First-principles data

Task: estimate the r2SCAN meta-GGA result for a Si dangling bond (backed by two Si and one O) near the interface of Al2O3 on Si(001) (0.6 Å into the Si from interface 2, the lower (001) face of Si against Al2O3, total charge 0, reaction: Si• + H2O → Si-OH + H) (remark: one path at one site in one model; a route with other bond changes is lower; the released atom ends up bonded, not free; not checked against measurements).
Answer: energy of the transition state relative to the neutral dangling bond alone and H2O in the gas 0.47 eV